Simulation summary

PBE0-1/3 gives B2GeO3S3Zr (P1, No. 1) a lowest zone-center optical phonon frequency (negative if imaginary) of 69.19 1/cm. hybrid DFT (HSE06) predicts that Li2BiSbTe4 (P2/m) has a theoretical direct gap Eg,dir of 1.384 eV. DFT-PBEsol gives Mg4ZnCdS6 (C2/m) (at 10 GPa) (remark: without LO-TO splitting) an ω_max(Γ) of 414 1/cm. HSE06+D3 predicts that CH3Cl (Cmc2_1, No. 36) has a unit-cell parameter a of 6.382 Å, a lattice parameter b of 5.084 Å, a cell length c of 7.552 Å, a theoretical density of 1.369 g/cc, an average nearest-neighbor distance of 1.224 Å and a shortest Cl–X distance (X in the first shell) of 1.774 Å. DFT-PBEsol gives Al2N3Sc (P3m1, No. 156) (at 4 GPa) an atomic volume of 11 Å3/atom. DFT-PBEsol gives Li2Se2SnTe2Zn (C2, No. 5) an atomic volume of 27 Å3/atom. DFT-PBEsol gives AlAs2B (R3m, No. 160) (+1% biaxial strain in the (0001) plane) an εzz (z normal to the (0001) plane) of -0.388 %. r²SCAN+D3(BJ) predicts that BiCl4Sc3Se4 (Cm, No. 8) has a theoretical density of 4.212 g/cc, an average nearest-neighbor distance of 2.618 Å, a unit-cell parameter a of 25.14 Å, a lattice parameter b of 3.834 Å, a cell length c of 6.787 Å and a β (conventional cell) of 104.9 °. r²SCAN+rVV10 predicts that Al2HfTi (P4/mmm, No. 123) has an atomic volume of 17 Å3/atom. DFT (r2SCAN) gives YSc2InN4 (I-4m2) (-2.4% biaxial strain in the (001) plane) a unit-cell parameter a of 4.550 Å, a cell length c of 9.458 Å, a theoretical density of 5.931 g/cc, an average nearest-neighbor distance of 2.263 Å, a shortest Y–X distance (X in the first shell) of 2.278 Å and a longest Y–X distance (X = first-shell neighbor) of 2.444 Å. DFT-PBEsol gives magnesium metavanadate (MgV2O6) (C2/m, No. 12) a lowest zone-center optical phonon frequency (negative if imaginary) of 92.76 1/cm, a mean electronic dielectric constant ε∞ of 4.117 and a n_avg (long-wavelength limit, mean over directions) of 2.029. DFT (r2SCAN) predicts that Bi2CaMg2 (P-3m1, No. 164) (+0.75% biaxial strain in the (0001) plane) (remark: without LO-TO splitting) has an ω_max(Γ) of 239 1/cm.